crystal, system, theory, remark, change in the ferromagnetic slab's spin moment on coating [μB per molecule]
clean Co(0001), "ordered monolayer of the phosphonic acid C2H7O3P (R-PO(OH)2 → RPO3H* + ½ H2, R = ethyl), coverage 4.76 molecules nm⁻², 1 per surface cell", optB88-vdW on rev-vdW-DF2 geometries, not checked against measurements; uncertain by about 0.2 μB, 0.0